Calculated properties

Pb$_5$Ge$_4$Si$_3$ (#156)
functional: vdW-DF-cx
remark: doubtful: it includes the strain energy of another functional's geometry
E$_{form}$: 0.34 eV atom⁻¹

BaIn$_5$ (#191)
functional: OFR2
cell volume per atom: 28.4 Å3/atom

BiSbTe$_2$S (#10)
functional: HSE03
calculated direct gap E$_g$,dir: 0.480 eV

InSn7 (I-42m)
functional: DFT-PBEsol
E$_{form}$: -0.02 eV atom⁻¹

NbRuMo2 (F-43m)
functional: DFT-PBEsol
remark: doubtful
Fermi velocity averaged over the Fermi surface: 3.312 10⁵ m/s

SrZrAg$_2$Zn$_2$ (#164)
functional: r²SCAN+SOC
E$_{form}$: -0.21 eV atom⁻¹

Mn$_2$ZnGaGe$_2$ (#63)
functional: DFT-PBEsol
magnetization M: 0.64 Bohr magnetons per atom

GaAl3P3As (Pmm2)
functional: HSEsol
calculated direct gap E$_g$,dir: 2.126 eV

ordered Nb$_{0.5}$Ta$_{0.5}$C (#166)
functional: DFT-PBEsol
bulk resistivity at room temperature: 18.0 μΩ-cm

In7P2As3Sb2 (R3m)
functional: DFT-PBEsol
Hill shear modulus: 23.98 GPa
VRH Young's modulus: 62.54 GPa
C11: 88.68 GPa
C12: 38.43 GPa
C13: 31.35 GPa
C33: 99.21 GPa

chalcopyrite copper indium sulfide (#122), ε$_{biax}$ = +3% in the (001) plane
functional: hybrid DFT (HSE06)
calculated direct gap E$_g$,dir: 1.179 eV
total energy per atom referenced to zero strain: 8.115 meV per atom
mean in-plane stress σ$_∥$ (positive = tensile): 1.963 GPa
experimental value: unstrained CuInS2 (chalcopyrite, I-42d): band gap = 1.53 eV

Hf5In (P4/mmm)
functional: DFT-PBEsol
E$_{form}$: -0.02 eV atom⁻¹